First-principles data

initially bare Si(100), with buckled dimers (p(2×2)), after adding 13.5 F per nm², one impact of a neutral 50 eV Ar atom, incident along the normal, aimed at a point 0.1 Å from the highest Si atom, on a line that passes 1.30 Å from F 0.8 Å above the top and 1.50 Å from F 0.6 Å above the top, slab at 0 K, depths below the host's highest atom, negative above it by r²SCAN molecular dynamics (remark: one trajectory, not a mean) -> potential energy change ΔV at 44.6 fs along the trajectory 14.29 eV, potential energy change ΔV at 66.6 fs along the trajectory 28.37 eV, potential energy change ΔV at 87.7 fs along the trajectory 25.45 eV, potential energy change ΔV at 108.7 fs along the trajectory 25.03 eV, potential energy change ΔV at 151 fs along the trajectory 21.34 eV, potential energy change ΔV at 401.1 fs along the trajectory 15.85 eV
uncovered (-111) face of HfO2 in the monoclinic phase, one impact of a neutral 25 eV F atom, normally incident, aimed 0.80 Å from O at depth 1.2 Å and 1.59 Å from Hf at depth 1.2 Å, substrate temperature 0 K, depths relative to the highest substrate atom, negative above it by r²SCAN molecular dynamics (remark: one trajectory, not a mean) -> potential energy change ΔV at 0.6 fs along the trajectory -0.24 eV, potential energy change ΔV at 4.5 fs along the trajectory -0.43 eV, potential energy change ΔV at 8.4 fs along the trajectory -0.66 eV, potential energy change ΔV at 12.3 fs along the trajectory -0.77 eV, potential energy change ΔV at 16.3 fs along the trajectory 2.78 eV, potential energy change ΔV at 21.2 fs along the trajectory 9.46 eV